Calculated properties

1. Ba$_4$BiSb$_3$O$_{10}$ (P1): r²SCAN mean bond length at the Sb site for 4-fold coordination 2.155 angstrom
2. In$_4$AlSb$_3$P$_2$ (Cm): r²SCAN mean bond length at the Sb site for 4-fold coordination 2.777 angstrom, mean bond length at the P site for 4-fold coordination 2.570 angstrom
3. RbSbO$_2$ (C2/c): r²SCAN mean bond length at the Sb site for 4-fold coordination 2.077 angstrom
4. Ca2Cu2SbAs (Imma): r²SCAN mean bond length at the Sb site for 4-fold coordination 2.740 angstrom